[HSE06-D3(BJ)//r²SCAN+rVV10] α-cristobalite SiO2(101) with 4.9 single silanols per nm², reaction O-H* + SiMe2(OMe)2 → O-SiMe2(OMe)* + MeOH (first ligand exchange), 1.63 nm² cell: energy of the slab's lowest unoccupied state relative to the vacuum level after reaction and removal of any gas-phase product = -1.02 eV
[HSE06-D3(BJ)//r²SCAN+rVV10] Ge(111), with one H on each top Ge atom, etch step (*Ge)GeBr3 + HF(g) + H2O(g) → *GeH + GeBr3F(g) + H2O(g) (HF breaking the last Ge-Ge back bond, with H2O as the proton's relay), 1.25 nm² cell (remark: its k-points omit Γ, so the gap may be too wide): slab LUMO energy vs. vacuum after reaction, with any gas-phase product removed = -3.05 eV
[r²SCAN+rVV10] hydrogen-terminated silicon (111) with one Si-H bond per top-layer atom, etch step (*Si)3SiH + NF2(g) → (*Si)3Si• + NHF2(g) (NF2• taking H), 1.15 nm² surface cell (remark: its k-points omit Γ, so the gap may be too wide): slab LUMO energy vs. vacuum after reaction, with any gas-phase product removed = -3.96 eV
[HSE06-D3(BJ)//r²SCAN+rVV10] bare (111) surface of cubic bixbyite Y2O3, etch step *Y + *OH + HF(g) → *Y-F + H2O(g) (HF turning OH into H2O; once the site has reacted with 1 HF), 1.94 nm² surface cell: slab LUMO energy vs. vacuum after reaction, with any gas-phase product removed = -2.02 eV